Calculated properties

ZrTi6Sb6 (space group P6/mmm), Hf substituting for Ti, 1 in 12 by r2SCAN meta-GGA -> substitution energy E_sub 0.36 eV
V3CrPt4 (space group I4/mmm) by DFT (PBEsol) (remark: doubtful) -> volumetric mass density 14.96 g cm⁻³, ⟨dNN⟩ 2.664 angstrom, unit cell dimension a 5.329 angstrom, lattice parameter c 7.702 angstrom, mean V–neighbor distance (12 nearest neighbors) 2.684 angstrom, mean Cr–neighbor distance (12 nearest neighbors) 2.684 angstrom
Ba2Zn2AsSbF2 (space group #99) by HSE06 hybrid DFT -> computed largest Eg near the Fermi energy 0.528 eV, computed energy of the lowest unoccupied state relative to the highest occupied state 0.528 eV
SrNiSi3 (space group I4mm), (100) surface, 6.2 Å film by PBEsol+DMFT -> maximum PM-phase persistent d-shell moment 0.056 μ_B, largest instantaneous d-electron local moment 0.974 μ_B, ratio of the quasiparticle effective mass to the band mass 1.082
Ba2ScBiO6 (space group #148), N-on-O substitution, 1 in 18 by HSE06 hybrid DFT (remark: doubtful: it includes the strain energy of another functional's geometry) -> substitution energy E_sub 5.26 eV
RbTe (space group Pbam), neutral Te interstitial, 32-atom cell by DFT (PBEsol) -> maximum atomic displacement in the host lattice 2.658 angstrom
In2Ga2Se3Te (space group Cm), neutral Se-on-Te antisite, 48-atom cell, from the pure elements by r2SCAN meta-GGA (remark: doubtful: it includes the strain energy of another functional's geometry) -> energy of formation -0.55 eV
VRuO3(010) surface (space group #2), 16.9 Å film by SevenNet-0 (machine-learned potential) -> γ_surf 1.80 J m⁻²
InCrS3, neutral S vacancy (next to 1 Cr and 2 In) in a sheet, 20-atom cell by r2SCAN+rVV10 (remark: doubtful) -> electron affinity 5.48 eV
AgAuCu4Ga2Te8 (space group #44) by HISS -> computed energy band gap 0.00 eV
NbVO5 (space group #2) by HSE06 hybrid DFT -> mean atomic volume 13.0 Å³/atom
MgTmSn (space group #139) by r2SCAN meta-GGA -> mean atomic volume 25.8 Å³/atom